amorphous Ga-Zn oxide (Ga:Zn = 5:1), O atom (bonded to 3 Ga; 3.54 Å from the defect) at interstitial H (charge -1; as H on metal; nearest metals Ga at 1.6 Å, Ga at 1.7 Å, Ga at 2.8 Å, Ga at 3.0 Å and Ga at 3.1 Å) by r2SCAN meta-GGA (remark: such values missed their lab check; a learned potential made the glass; usually not the lowest form at this charge) -> quadrupole coupling C_Q of ¹⁷O 5.63 MHz, field-gradient asymmetry η 0.53
non-crystalline In-Zn oxide of metal composition In:Zn = 2:1, O atom (bonded to 4 In; 2.56 Å from the defect) at an O vacancy holding two H (charge +2; as one H on metal and a hydroxyl; the missing O was bonded to 4 In; nearest metals In at 1.9 Å, In at 2.0 Å, In at 2.4 Å, In at 2.6 Å and In at 3.3 Å) by r2SCAN meta-GGA (remark: such values missed their lab check; a learned potential made the glass; includes a lasting rearrangement of the glass) -> quadrupole coupling C_Q of ¹⁷O 1.78 MHz, field-gradient asymmetry η 0.33
Ga2O3 with an amorphous structure, O atom (bonded to 3 Ga; 3.76 Å from the defect) at an O vacancy (charge 0; the missing O was bonded to 2 Ga; nearest metals Ga at 1.4 Å, Ga at 1.6 Å, Ga at 2.7 Å, Ga at 3.6 Å and Ga at 3.6 Å) by HSE06 on r²SCAN geometries (remark: such values missed their lab check; a learned potential made the glass; the sign means little, as η is near 1) -> quadrupole coupling C_Q of ¹⁷O 5.22 MHz
non-crystalline In-Zn oxide of metal composition In:Zn = 1:3, O atom (bonded to 4 Zn; 3.65 Å from the defect) at an O vacancy holding one H (charge +1; as H on metal; the missing O was bonded to 1 In and 3 Zn; nearest metals In at 1.8 Å, Zn at 2.1 Å, Zn at 2.2 Å, Zn at 2.2 Å and In at 3.3 Å) by HSE06 on r²SCAN geometries (remark: such values missed their lab check; a learned potential made the glass) -> quadrupole coupling C_Q of ¹⁷O 1.59 MHz
non-crystalline In-Ga oxide of metal composition In:Ga = 1:5, O atom (bonded to 1 In and 2 Ga; 2.64 Å from the defect) at an O vacancy holding one H (charge -1; as H on metal; the missing O was bonded to 1 In and 2 Ga; nearest metals Ga at 1.6 Å, In at 1.7 Å, Ga at 2.2 Å, Ga at 3.3 Å and In at 3.4 Å) by LAK on r²SCAN geometries (remark: such values missed their lab check; a learned potential made the glass; metals trap two of the electrons, and in HSE06 such forms are almost never as stable as charge +1; includes a lasting rearrangement of the glass) -> quadrupole coupling C_Q of ¹⁷O 5.56 MHz
non-crystalline In-Ga oxide of metal composition In:Ga = 2:1, O atom (bonded to 2 In and 2 Ga; 3.05 Å from the defect) at interstitial H (charge -1; as H on metal; nearest metals Ga at 1.7 Å, In at 1.9 Å, In at 2.9 Å, In at 3.2 Å and Ga at 3.6 Å) by HSE06 on r²SCAN geometries (remark: such values missed their lab check; a learned potential made the glass; usually not the lowest form at this charge) -> quadrupole coupling C_Q of ¹⁷O -1.97 MHz
non-crystalline In-Ga oxide of metal composition In:Ga = 1:2, O atom (bonded to 3 Ga at 1.83 to 2.13 Å), quenched sample no. 7, free of defects by LAK on r²SCAN geometries (remark: such values missed their lab check; a learned potential made the glass) -> quadrupole coupling C_Q of ¹⁷O 5.26 MHz
amorphous oxide with a metal composition of In:Ga:Zn = 5:1:3, O atom (bonded to 2 In and 2 Zn; 3.54 Å from the defect) at an O vacancy with one H 2.5 Å away (charge -1; as H on metal; the missing O was bonded to 2 In, 1 Ga and 1 Zn; the metals nearest to the vacant site are In at 1.8 Å, In at 1.9 Å, In at 2.7 Å, In at 3.3 Å and Ga at 3.6 Å) by LAK on r²SCAN geometries (remark: such values missed their lab check; a learned potential made the glass; it may ionize in a larger cell; metals trap two of the electrons, and in HSE06 such forms are almost never as stable as charge +1) -> quadrupole coupling C_Q of ¹⁷O -2.12 MHz
amorphous oxide with a metal composition of In:Ga:Zn = 2:3:1, O atom (bonded to 1 In and 2 Ga; 3.49 Å from the defect) at an O vacancy (charge 0; the missing O was bonded to 1 In and 2 Ga; nearest metals In at 1.6 Å, Ga at 1.8 Å, Ga at 2.1 Å, In at 2.9 Å and In at 3.6 Å) by r2SCAN meta-GGA (remark: such values missed their lab check; a learned potential made the glass) -> quadrupole coupling C_Q of ¹⁷O -3.37 MHz, field-gradient asymmetry η 0.87
non-crystalline In-Ga oxide of metal composition In:Ga = 1:1, O atom (bonded to 2 In and 1 Ga at 1.90 to 2.14 Å), quenched sample no. 6, free of defects by LAK on r²SCAN geometries (remark: such values missed their lab check; a learned potential made the glass) -> quadrupole coupling C_Q of ¹⁷O 5.48 MHz
amorphous oxide with a metal composition of In:Ga:Zn = 4:1:1, O atom (bonded to 3 In and 1 Zn at 2.12 to 2.15 Å), quenched sample no. 5, free of defects by r²SCAN with semicore states (remark: such values missed their lab check; a learned potential made the glass) -> quadrupole coupling C_Q of ¹⁷O 2.41 MHz
non-crystalline Ga-Zn oxide of metal composition Ga:Zn = 2:1, O atom (bonded to 2 Ga and 1 Zn; 3.60 Å from the defect) at an O vacancy (charge +2; the missing O was bonded to 2 Ga and 1 Zn; nearest metals Zn at 2.2 Å, Ga at 2.9 Å, Ga at 3.4 Å, Ga at 3.4 Å and Zn at 3.4 Å) by LAK on r²SCAN geometries (remark: such values missed their lab check; a learned potential made the glass; includes a lasting rearrangement of the glass) -> quadrupole coupling C_Q of ¹⁷O -4.48 MHz